Simulation summary

RbCaN in P4/nmm; r2SCAN meta-GGA; formation energy -0.32 eV per atom
tetragonal MgCaSb in I4/mmm, No. 139; r2SCAN meta-GGA; formation energy -0.87 eV per atom
monoclinic SbOF in P2/c, No. 13; DFT (PBE); formation energy -1.69 eV per atom
cubic Cs2LiIrC6N6 in Fm-3m, No. 225; r²SCAN+rVV10; formation energy -0.32 eV per atom
tetragonal Fe4MgKAs4 in P4/mmm, No. 123; r2SCAN meta-GGA; formation energy -0.23 eV per atom
monoclinic SiTe2O6 in P2_1/c, No. 14; DFT (PBE); formation energy -1.52 eV per atom
YRuIrB2 in F222; DFT (PBE); formation energy -0.68 eV per atom
telluronevskite (Bi3TeSe2); r²SCAN+D4; formation energy -0.32 eV per atom